Simulation summary

r²SCAN+rVV10//rev-vdW-DF2 run on the reaction Ru(PhEt)(chd)* → Ru(cyclo[C(CH2CH2)CHCHCHCHCH])(chd)* + H* on Ru(10-15) precovered with 5.9 O per nm², 1.69 nm² cell, PhEt: ethylbenzene, chd: 1,3-cyclohexadiene (remark: the same calculation in rev-vdW-DF2 missed its lab check on clean surfaces' barriers; the layer rearranges into a higher form than its reference, and a lower one may exist; the search may have missed a lower arrangement of the layer) finished: transition-state energy referenced to the vapor-phase reactant = -3.16 eV